| compound | symmetry | system | functional | remark | result |
|---|---|---|---|---|---|
| the aqueous cleavage of the Si-O bond of Si(OH)3-OAl(OH)3⁻ (a cluster model of a silicate of Al) by F⁻ | - | 3 further explicit waters, etchant at 1 mol/L, associative path | PBE0-D3(BJ)/SMD//B3LYP-D4 | this method missed its lab check; continuum solvation is poor at so high a charge; the metal has fewer neighbors than in many solids, so may react far more easily than its film; the metal may hold too few waters; forms with a further bridge, which can be much lower, were left out | Gibbs energy barrier at 25 °C (largest rise from the reactants or any minimum reached first) 97.7 kJ/mol; log10 of the Eyring rate per bond in s⁻¹ (25 °C, 1 mol/L of etchant) -4.3 |
| NbVP | Pnma | r²SCAN geometry, b < a < c setting | LAK + Boltzmann transport with a constant mean free path | not checked against measurements | transverse orbital magnetoresistance Δρ/ρ (averaged over three axes, with field times mean free path at 100 T nm) 2.7 %; transverse orbital magnetoresistance Δρ/ρ (averaged over three axes, with field times mean free path at 1000 T nm) 59 %; longitudinal orbital magnetoresistance Δρ/ρ (averaged over three axes, with field times mean free path at 100 T nm) 1.4 %; longitudinal orbital magnetoresistance Δρ/ρ (averaged over three axes, with field times mean free path at 1000 T nm) 27 % |
| titanium(III) nitride | Fm-3m | open step edge running parallel to [11-2] on N-terminated (111) terraces, vicinal (375), 7.4 Å terraces, step height one layer, no reconstruction, lowest-energy PBEsol edge termination at mid-range μ, minimum edge CN = 3 on N, N deficit of 1 per period vs. bulk plus terraces | RPBE on rescaled PBEsol geometries | such dipoles came out smaller than the few measured ones | step dipole moment per period (positive if it lowers the work function) 2.452 D |
| a-HfO2 with a surface OH coverage of 6.7 per nm² | - | reaction O-H* + Hf(OtBu)4 → O-Hf(OtBu)3* + tBuOH (Hf(OtBu)4 = tetrakis(tert-butoxo)hafnium) at a full inhibitor layer of (dimethylamino)trimethylsilane (bound by SiMe3(NMe2) + H* → SiC3H9* + C2H7N; 2.5 per nm²), lateral cell area 1.19 nm², under 10 Pa of gas | transition-state theory on r²SCAN+rVV10 | not checked against measurements; a surface atom is drawn up, over an unknown barrier; crowded by its periodic images; from a constrained structure, not a true saddle; one patch of a glass that a learned potential made; the top may be a constrained point on the way into the layer; with estimated vibrations | Arrhenius activation energy of the reaction from the adsorbed state (250 °C) 1.35 eV; log10 of the prefactor of the reaction from the adsorbed state in s⁻¹ (250 °C) 8.8; log10 of the rate constant of the reaction from the adsorbed state in s⁻¹ (250 °C) -4.2 |
| non-crystalline In–Ga–Zn oxide with [In]:[Ga]:[Zn] = 1:2:1 | - | In atom (with a share of the trapped electrons; neighbours O at 2.15, 2.15 and 2.15 Å; nearest metal Ga at 2.67 Å; 2.5 Å from the defect) at interstitial H (charge -1; as a hydroxyl; nearest metals Ga at 2.4 Å, In at 2.5 Å, Ga at 3.0 Å, In at 3.3 Å and Ga at 3.3 Å) | LAK ΔSCF on r²SCAN geometries | not checked against measurements; a learned potential made the glass; metals trap two of the electrons, and in HSE06 such forms are almost never as stable as charge +1; includes a lasting rearrangement of the glass; without the cell's charged background, about 0.2 eV higher per unit of positive charge | core-level In 3d binding-energy shift (relative to its element's mean in the defect-free film) -0.06 eV |
| gaseous Co(NH2)(chd) | - | name: amido(1,3-cyclohexadiene)cobalt | ωB97X-D3(BJ) | a ground state's spin is unsure | zero-point energy 4.067 eV |
| non-crystalline In–Ga–Zn oxide with [In]:[Ga]:[Zn] = 4:2:3 | - | O atom (neighbours Ga at 1.86 Å (which has 4 O), Zn at 1.92 Å (4 O), Zn at 2.05 Å (5 O); 2.64 Å from the defect) at an O vacancy holding one H (charge -1; as H on metal; the missing O was bonded to 1 In, 1 Ga and 1 Zn; nearest metals Zn at 1.8 Å, In at 1.8 Å, In at 2.8 Å, In at 2.9 Å and Ga at 3.1 Å) | LAK ΔSCF on r²SCAN geometries | not checked against measurements; a learned potential made the glass; metals trap two of the electrons, and in HSE06 such forms are almost never as stable as charge +1; without the cell's charged background, about 0.2 eV higher per unit of positive charge | core-level O 1s binding-energy shift (relative to its element's mean in the defect-free film) -0.39 eV |
| clean ruthenium (0001) surface | - | reaction [C4H10O3P]H* + Hf(NEtMe)4 → [C4H10O3P]Hf(NEtMe)3* + HNEtMe (Hf(NEtMe)4 = tetrakis(ethylmethylamido)hafnium) at a full inhibitor layer of butylphosphonic acid (bound by BuPO3H2 → PC4H10O3* + ½ H2; 5.7 per nm²), lateral cell area 1.57 nm², under 10 Pa of gas | transition-state theory on optB88-vdW//r²SCAN+rVV10 | not checked against measurements; a lower path may exist; from a constrained structure, not a true saddle; the reference layer relaxed to a lower form; with estimated vibrations | Arrhenius activation energy of the reaction from the adsorbed state (250 °C) 7.11 eV; log10 of the rate constant of the reaction from the adsorbed state in s⁻¹ (250 °C) -58.8; log10 of the reaction probability per collision (250 °C) -70.3 |
| metallic silver | Fm-3m | Rh substituting for Ag at the unstable stacking fault for 1/6[11-2] slip on (111) | PBEsol on r²SCAN geometries | not checked against measurements | segregation energy (on the site nearest the fault plane, negative if bound) 0.076 eV; segregation energy (on the lowest site near the fault, negative if bound) 0.002 eV |
| beta-trisilicon tetranitride | - | P(i) center, at the energy minimum of the migration path | r2SCAN | not checked against measurements | lowest principal value of the elastic dipole (positive if it expands the crystal) (charge -1, Fermi level at the valence band top) 5.6 eV; middle principal value of the elastic dipole (positive if it expands the crystal) (charge -1, Fermi level at the valence band top) 8.8 eV; highest principal value of the elastic dipole (positive if it expands the crystal) (charge -1, Fermi level at the valence band top) 9.1 eV |
| dissociative ionization of gas-phase MoOBr2 by electron impact to give MoOBr⁺ + Br + 2e⁻ | - | - | PBE0-D3(BJ)//ωB97X-D3(BJ) | not checked against measurements | thermochemical threshold energy at 0 K 12.01 eV |
| V_O–2H complex near the interface of a-HfO2 on a-In3GaZn2O8 | - | 2.9 Å into the a-In3GaZn2O8 from interface 1 | HISS | one site in one model; includes a wider rearrangement of the stack; a lower structure may be missing; the passivant doesn't stay bonded at the defect; not checked against measurements | passivation reaction energy (negative if exothermic) exchanging atoms with H2 molecules (Fermi level at mid-gap of amorphous In3GaZn2O8) -2.42 eV |
| adsorbate-free W(110) | - | C atom (bonded to 3 H and N; one of 2 alike) of intact adsorbed SiMe3(NMe2), adsorbed at a surface density of 0.88 × 10¹⁴ per cm² | RPBE ΔSCF on r²SCAN+rVV10 geometries | its lab check passed, but had no case like this | core-level C 1s binding energy (from the Fermi level, calibrated to one measured line) 285.69 eV |
| gaseous MoHF5 | - | name: pentafluorohydridomolybdenum | binary-encounter-Bethe (BEB) theory on Hartree-Fock orbitals with an ωB97M-V threshold | not checked against measurements; Hartree-Fock's electronic state may differ from DFT's | total electron-impact ionization cross section at 200 eV 7.78 Å²; total electron-impact ionization cross section at 500 eV 5.28 Å²; total electron-impact ionization cross section at 1000 eV 3.40 Å² |
| amorphous InGaZnO4 of low density (5.53 g/cm³) | - | In atom (with a share of the trapped electrons; neighbours O at 2.11, 2.12 and 2.13 Å; nearest metal In at 2.68 Å; 2.64 Å from the defect) at an O vacancy holding one H (charge -1; as H on metal; the missing O was bonded to 1 In, 1 Ga and 1 Zn; nearest metals Ga at 1.8 Å, Zn at 1.9 Å, In at 2.6 Å, Ga at 2.8 Å and Ga at 3.4 Å) | r2SCAN | such values missed their lab check, which had only other elements; a learned potential made the glass; metals trap two of the electrons, and in HSE06 such forms are almost never as stable as charge +1 | quadrupole coupling C_Q of ¹¹⁵In 320 MHz; field-gradient asymmetry η 0.80 |
| HF-adsorbed β-Ga2O3(010) (rearranged, initially clean, 2.9 molecules/nm²) | - | removal of one surface atom as H2O(g), cell area 1.37 nm² | rev-vdW-DF2//r²SCAN+rVV10 | not checked against measurements; a rebuilt layer, which a real surface needn't reach; an upper bound | removal energy (at the easiest site found, with any ligands taken from the surface) 2.12 eV |